First-principles data

alpha-GeSe (Pnma), cerium atom occupying a germanium lattice site, for atomic reservoirs at Δμ(Ce) = 0 eV and Δμ(Ge) = 0 eV, zero being the pure element; r2SCAN+rVV10 with HSE06 band edges (remark: not converged with the cell's size; not checked against measurements); formation energy at the VBM for charge state +2 -4.50 eV; formation energy at the VBM for charge state +1 -4.70 eV; ΔHf (EF = E_VBM + Eg/2) -4.02 eV
bare Ir(111), O atom (bonded to C and Ti) of intact adsorbed Ti(OMe)4, coverage 0.98 per nm²; r2SCAN ΔSCF on r2SCAN+rVV10 geometries (remark: its lab check passed, but had no case like this); EB(O 1s) (EF = 0, calibrated to one experimental line) 530.85 eV
amorphous Ga-Zn oxide (Ga:Zn = 1:5), Ga atom (with a share of the trapped electrons; neighbours O at 1.89, 1.90 and 1.90 Å; nearest metal Zn at 2.42 Å; 1.62 Å from the defect) at an O vacancy (charge 0; the missing O was bonded to 1 Ga and 3 Zn; nearest metals Zn at 1.6 Å, Ga at 1.6 Å, Zn at 2.4 Å, Zn at 2.4 Å and Ga at 3.2 Å); DFT-r2SCAN (remark: a learned potential made the glass); change in atomic-sphere s occupancy Δns (same atom, with the defect minus without) 0.10
a free-standing (001) film of 6 cation layers cut from monoclinic (P21/c) Hf0.5Zr0.5O2, Hf and Zr in alternate planes, 2×1 cell, bare, doped with 1 Ba for Hf and 1 O vacancy per 53 Å² cell, dopants in the outermost cation layer at the face with the lower vacuum level before doping; one-shot HSE06 on r2SCAN+rVV10 orbitals and geometries (remark: not checked against measurements; includes a lasting rearrangement of the host; the k-mesh can miss a band edge); vacuum level minus VBM at the face whose vacuum level was higher before doping 8.71 eV; IE at the face with the lower vacuum level in the undoped film 6.45 eV; EA at the face with the higher vacuum level prior to doping 4.04 eV; EA, face with the lower undoped vacuum level 1.79 eV; computed energy gap (counting any surface states) 4.66 eV
an Al vacancy near the interface of Al2O3 on Al0.25Ga0.75N(0001), 0.8 Å into the Al0.25Ga0.75N from interface 1, the Ga face, (0001), of Al0.25Ga0.75N against Al2O3, at a site bonded to 3 N + 1 O; DFT-r2SCAN (remark: one site in one model; the same calculation in HSE06 missed its lab check); thermodynamic charge transition level ε(-1/-2) referenced to the Al0.25Ga0.75N valence band maximum 1.34 eV; thermodynamic charge transition level ε(-2/-3) referenced to the Al0.25Ga0.75N valence band maximum 1.90 eV
HfO2 (Pca21), Mg on Hf's site next to Si on Hf's site, charge -3, C1 symmetry, local vibrational mode: the highest of 2, mainly a stretch of O-Si; DFT-r2SCAN; fractional contribution to the kinetic energy of the mode from one oxygen atom located 1.67 Å from the defect silicon 0.63; mode kinetic energy fraction on the defect Si 0.19
underdense amorphous InGaZnO4 of density 5.24 g/cm³, O atom (neighbours In at 1.97 Å (which has 4 O), Zn at 2.01 Å (4 O), In at 2.07 Å (5 O)), melt-quench model no. 7, without defects, 1 eV smearing, energy calibration from the experimental ZnO peak position; LAK with a full core hole on r2SCAN geometries (remark: not checked against measurements; a learned potential made the glass); O K-edge XAS peak cross-section (1st of 4 peaks) 0.68 Mb; maximum cross-section σ_max of O K-edge absorption peak 2 of 4 0.65 Mb; absolute height of the 3rd of 4 oxygen K-edge absorption peaks 0.73 Mb; O K-edge XAS intensity at the top of peak 4 of 4 (as a cross section) 0.45 Mb
amorphous In-Ga-Zn oxide (In:Ga:Zn = 10:1:1), In atom (bonded to 5 O; 3.69 Å from the defect) at interstitial H (charge -1; as H on metal; nearest metals Zn at 1.9 Å, Ga at 2.0 Å, In at 2.1 Å, In at 3.1 Å and In at 3.1 Å); HSE06 on r2SCAN geometries (remark: such values missed their lab check, which had only other elements; a learned potential made the glass; usually not the lowest form at this charge); C_Q(¹¹⁵In) 155 MHz
Zn2SnO4 (P4122) doped with Ta on 6.25% of the Sn sites (7.7×10²⁰ cm⁻³), neutral dopants in a periodic supercell, undoped r2SCAN lattice parameters; DFT-r2SCAN (remark: the same calculation in HSE06 missed its lab check); [m_opt(SOC) − m_opt(no SOC)]/m_opt(no SOC) for the rigid-band pristine host with the same number of electrons 0.0 %
the aqueous cleavage of the In-O bond of In(OH)F(H2O)-OIn(OH)2(H2O) (a cluster model of In2O3) by water, 3 further explicit waters, in pure water, hydrolysis; ωB97M-V/C-PCM//B3LYP-D4 (remark: this method missed its lab check; includes the metal's uptake of water; the metal may hold too few waters; forms with a further bridge, which can be much lower, were left out); G_rel of the reactant complex (RC) at 25 °C, with the infinitely separated reactants set to zero -90.1 kJ mol⁻¹; Gibbs free energy of activation for In–O bond cleavage at 25 °C relative to the separated reactants -51.1 kJ mol⁻¹; relative Gibbs energy of the post-reaction complex (25 °C, separated reactants as zero) -60.6 kJ mol⁻¹
amorphous In-Ga-Zn oxide (In:Ga:Zn = 1:4:1), 12 O atoms (those within 4 Å of the defect) at an O vacancy (charge 0; the missing O was bonded to 3 Ga; nearest metals Ga at 1.4 Å, Ga at 1.7 Å, Ga at 2.4 Å, Ga at 3.5 Å and In at 3.6 Å); DFT-r2SCAN (remark: not checked against measurements; a learned potential made the glass); mean initial-state ΔEB(O 1s) relative to the same atoms with no defect 0.02 eV
LaAlO3 (amorphous), reaction Al-O + HCl → Al-Cl + H-O of one molecule with one Al-O bond, at one 1.74 Å bond picked for a low transition state and for a low product, with the attacked Al bonded to 4 O, and the leaving O to 2 Al and 1 La at angles of 121° and 143° to the bond, in the product; r2SCAN+rVV10 (remark: a learned potential made the glass; other bonds change too; the molecule splits at another bond first; the attacked bond doesn't fully break); d(Al–O) between the attacked and leaving atoms 1.80 Å; Al(attacked)–Cl(molecule) distance 2.78 Å; d(Cl_molecule–H_transferred) 2.87 Å; distance of the transferred hydrogen atom from the leaving oxygen atom 1.07 Å